Compound & Symmetry & Functional & Result \\
\hline
Hg2SnSiP4 & I-4 & the study of doping limits (r²SCAN, against HSE06's band edges) & p-type dopability limit above the valence band edge 0.44 eV; n-type doping limit below the conduction band minimum -0.19 eV \\
Ba2Sr5B4S13 & C2/c & r²SCAN+rVV10 & compression modulus 42 GPa \\